Calculated properties

1. In2BiTe (No. 166): r2SCAN+rVV10 number of electrons in occupied 5s states per In atom 1.4, centre of gravity of the occupied In 5s states with respect to the Fermi energy -5.00 eV, number of electrons in occupied 5p states per In atom 1.6, number of electrons in occupied 6s states per Bi atom 1.7, centre of gravity of the occupied Bi 6s states with respect to the Fermi energy -10.77 eV, number of electrons in occupied 6p states per Bi atom 3.3